Computed values

| formula | symmetry | system | theory | remark | formation energy [eV] |
|---|---|---|---|---|---|
| dolomite-type CaB2SnO6 | - | neutral vacancy on the calcium sublattice (V_Ca), 40-atom supercell, elemental reference states | r²SCAN+D3(BJ) | doubtful: it includes the strain energy of another functional's geometry | 12.16 |
| Cu1 Ti3 Zn2 | P4/mmm, #123 | neutral vacancy on the titanium sublattice (V_Ti) (next to 4 Cu, 4 Ti and 4 Zn), 24-atom supercell, elemental reference states | optPBE-vdW | doubtful: it includes the strain energy of another functional's geometry | 1.77 |